Compound, Theory, Remark, Dissociation energy (T = 0 K) [eV]
gas-phase dissociation WMe4⁺ → WMe3⁺ + CH3, ωB97M-V//ωB97X-D3(BJ), not checked against measurements; a ground state's spin is unsure, 3.32
gas-phase dissociation Al(C5Me5)Me⁺ → AlMe + C5Me5⁺, ωB97M-V//ωB97X-D3(BJ), not checked against measurements, 4.13